Compound & Case & Method & Remark & Shortest Rh-Rh bond distance [Å] & Maximum Rh–Rh bond length [Å] & Rh–O(ads) bond length [Å] \\
\hline
adsorbate-free Rh (111) facet & surface Rh atom (bonded to 9 Rh, and to O of the adsorbate; 0.1 Å above the adsorbate-free surface's top heavy atom; one of 2 alike) beside reacted Cr(CO)6 (split into C4CrO4 (on Rh) and 2 × CO (on Rh)), coverage 1.01 per nm² & r2SCAN+rVV10 & other products may be lower & 2.61 & 2.75 & 2.26 \\